1. reaction of Al(C2H5)3 with HBr to form Al(C2H5)2Br and C2H6 in the gas phase: ωB97M-V//ωB97X-D3(BJ) enthalpy of reaction at 298 K -183.1 kJ mol⁻¹, reaction Gibbs energy ΔrG at 100 °C and 1 bar -184.0 kJ mol⁻¹, reaction Gibbs energy ΔrG at 200 °C and 1 bar -184.4 kJ mol⁻¹, reaction Gibbs energy ΔrG at 300 °C and 1 bar -184.7 kJ mol⁻¹, reaction Gibbs energy ΔrG at 400 °C and 1 bar -184.8 kJ mol⁻¹
2. the gas-phase protolysis Sn(CH3)3(OH) + H2O → Sn(CH3)2(OH)2 + CH4: CCSD(T)//ωB97X-D3(BJ) enthalpy of reaction at 298 K -54.3 kJ mol⁻¹
3. bimolecular gas-phase abstraction step Br + SiHCl3 → SiCl3 + HBr: PBE0-D3(BJ)//ωB97X-D3(BJ) enthalpy of reaction at 298 K 7.4 kJ mol⁻¹
4. protolysis Si(CH3)3(N(CH3)2) + PH3 → CH3N(CH3)Si(CH3)2PH2 + CH4 (gas phase): CCSD(T)//ωB97X-D3(BJ) enthalpy of reaction at 298 K -25.0 kJ mol⁻¹
5. reaction of SnCl3F with HF to form SnCl2F2 and HCl in the gas phase: PW6B95-D3(BJ)//ωB97X-D3(BJ) enthalpy of reaction at 298 K 33.3 kJ mol⁻¹
6. gas-phase ligand exchange Ir(acac)(cod) + AlI3 → Ir(cod)I + Al(acac)I2, acac: acetylacetonate, cod: 1,5-cyclooctadiene: ωB97M-V//ωB97X-D3(BJ) (remark: not checked against measurements) enthalpy of reaction at 298 K -93.1 kJ mol⁻¹, reaction Gibbs energy ΔrG at 100 °C and 1 bar -99.9 kJ mol⁻¹, reaction Gibbs energy ΔrG at 200 °C and 1 bar -101.5 kJ mol⁻¹, reaction Gibbs energy ΔrG at 300 °C and 1 bar -103.0 kJ mol⁻¹, reaction Gibbs energy ΔrG at 400 °C and 1 bar -104.5 kJ mol⁻¹
7. reaction of MoBr4 with HCOOH to form Mo(HCOO)Br3 and HBr in the gas phase: CCSD(T)//ωB97X-D3(BJ) (remark: the same calculation in ωB97M-V missed its lab check on transition metals' reaction enthalpies) enthalpy of reaction at 298 K 19.1 kJ mol⁻¹
8. gas-phase reaction cyclo[C(CHCHO)CHCHCHCH] → cyclo[C(CHCO)CHCHCHCH] + H: CCSD(T)//PBE0-D3(BJ) reaction enthalpy at 298 K 322.9 kJ mol⁻¹
9. reaction of SiH(CH3)3 with CH3SH to form SiH(CH3)2(SCH3) and CH4 in the gas phase: PBE0-D3(BJ)//ωB97X-D3(BJ) enthalpy of reaction at 298 K -65.3 kJ mol⁻¹
10. oxidative addition reaction IrCl3 + SiH2Cl2 → Ir(SiH2Cl)Cl4 in the gas phase: PBE0-D3(BJ)//ωB97X-D3(BJ) (remark: the same calculation in ωB97M-V missed its lab check on transition metals' reaction enthalpies; a species has a lower, rearranged form; strong spin-orbit coupling is left out; an atom bridges the metal and another atom in the product) enthalpy of reaction at 298 K -32.9 kJ mol⁻¹
11. the gas-phase protolysis Al(C2H5)I2 + HI → AlI3 + C2H6: ωB97M-V//ωB97X-D3(BJ) enthalpy of reaction at 298 K -133.1 kJ mol⁻¹, reaction Gibbs energy ΔrG at 100 °C and 1 bar -127.5 kJ mol⁻¹, reaction Gibbs energy ΔrG at 200 °C and 1 bar -126.0 kJ mol⁻¹, reaction Gibbs energy ΔrG at 300 °C and 1 bar -124.3 kJ mol⁻¹, reaction Gibbs energy ΔrG at 400 °C and 1 bar -122.4 kJ mol⁻¹
12. reaction of Al(C2H5)Cl2 with HCl to form AlCl3 and C2H6 in the gas phase: PBE0-D3(BJ)//ωB97X-D3(BJ) enthalpy of reaction at 298 K -143.2 kJ mol⁻¹
13. gas-phase protolysis TiCpCl3 + N2H4 → Ti(NH2NH)Cl3 + CpH: PBE0-D3(BJ)//ωB97X-D3(BJ) (remark: the same calculation in ωB97M-V missed its lab check on transition metals' reaction enthalpies) enthalpy of reaction at 298 K 32.0 kJ mol⁻¹
14. exchange reaction WOF4(g) + TiCl4(g) → WOClF3(g) + TiCl3F(g): PW6B95-D3(BJ)//ωB97X-D3(BJ) (remark: not checked against measurements) enthalpy of reaction at 298 K 1.4 kJ mol⁻¹
15. the gas-phase ligand exchange Nb((CH3)3CN)(N(CH3)2)3 + Si2H6 → NbH((CH3)3CN)(N(CH3)2)2 + CH3N(CH3)SiH2SiH3: ωB97M-V//ωB97X-D3(BJ) (remark: not checked against measurements) enthalpy of reaction at 298 K 42.9 kJ mol⁻¹, reaction Gibbs energy ΔrG at 100 °C and 1 bar 25.1 kJ mol⁻¹, reaction Gibbs energy ΔrG at 200 °C and 1 bar 20.5 kJ mol⁻¹, reaction Gibbs energy ΔrG at 300 °C and 1 bar 15.9 kJ mol⁻¹, reaction Gibbs energy ΔrG at 400 °C and 1 bar 11.3 kJ mol⁻¹
16. reaction of SnCl4 with CH3CH2OH to form Sn(CH3CH2O)Cl3 and HCl in the gas phase: r²SCAN-D4//ωB97X-D3(BJ) enthalpy of reaction at 298 K 44.5 kJ mol⁻¹